Simulation summary

According to MS-B86bl, Hg substituting for Zn in AuCu4Zn4 (space group I4/mmm) (1 in 12) (remark: doubtful: it includes the strain energy of another functional's geometry) has a substitutional energy of 0.75 eV.
At the PET-OMat-S (machine-learned potential) level, Fe6GaGe (space group Fm-3m, no. 225) shows an aggregate shear-wave velocity V_S of 2.797 km/s and a θ_D from the mean sound velocity of 405.1 K.
According to r2SCAN, Tl2RuCl2Br4 (space group C2/m, no. 12) has a unit-cell parameter a of 11.98 angstrom, a b-axis lattice constant of 7.413 angstrom, a c-axis lattice parameter of 7.553 angstrom, a ρ of 5.694 g/cm^3, an average nearest-neighbor distance of 2.626 angstrom and a ∠(a, c) of the conventional cell of 128.5 deg.
At the r2SCAN+SOC level, the (001) surface of ZrPtGa2 (space group Pnma, no. 62) (9.8 Å film) shows an E_vac − E_F of 4.01 eV.